Calculations on gaseous GaF3(OMe2)⁺ (doublet, in loosely held pieces, cation of: (dimethyl ether)trifluorogallium) with ωB97X-D3(BJ) yield a shortest Ga–F distance of 1.706 Å and a d(Ga–O) of 4.178 Å. With PBE0-D3(BJ), we obtain for gaseous GaF3(OH2) a minimum Ga-F distance from the central atom to a ligand of 1.729 Å, a r_max(Ga–F), central atom to ligand of 1.744 Å, a Ga-O bond distance, center to ligand of 2.042 Å, a central Ga atomic charge from intrinsic atomic orbitals of 1.52 e and a net atomic charge of the central gallium atom by Bader partitioning of 2.10 e. With ωB97X-D3(BJ), we obtain for gaseous GaF3(CO)⁺ (doublet, in loosely held pieces, cation of: carbonyltrifluorogallium) (remark: DFT may falsely share the charge between the ion's pieces) a shortest Ga–F distance of 1.684 Å and a d(Ga–C) of 3.204 Å. With ωB97X-D3(BJ), we obtain for gaseous GaF3(OMe2)⁻ (doublet, in loosely held pieces, anion of: (dimethyl ether)trifluorogallium) a shortest Ga–F distance of 1.829 Å and a d(Ga–O) of 4.582 Å.